| Formula | Theory | Remark | Binding energy of the free neutral atom to the sheet (positive if bound) [eV] |
|---|---|---|---|
| Fe adatom on a freestanding h-BN monolayer | HSE | not checked against measurements | 0.02 |